First-principles data

grain-boundary diffusion of interstitial H along the Σ5 (210)[001] STGB of CsCl-type RuAl; PBEsol (remark: not checked against measurements); defect segregation energy with respect to bulk RuAl (negative = bound): -0.46 eV
diffusion of the interstitial F along the coincidence interface of RuAl(110) with Ti-terminated TiN(111), matched at 13:21 surface cells, rotated by 11.3°, TiN strained by 1.7% and -1.2%; PBEsol (remark: the same calculation in r2SCAN missed its lab check; an idealized interface); defect segregation energy with respect to bulk RuAl (negative = bound): -3.15 eV